Calculated properties

According to r2SCAN+rVV10, TiN(100)/4H SiC(10-10) has a shortest distance across the interface of 1.80 angstrom and an interfacial dipole of -2.09 eV.